DFT results

Formula & Space group & Theory & Result \\
\hline
K2Ru2O11P2 & #155 & HSE06 hybrid DFT & atomic volume 14.0 Å³ per atom \\
Mn6Mo2C3 & #164 & r2SCAN meta-GGA & enthalpy of formation -0.04 eV/atom \\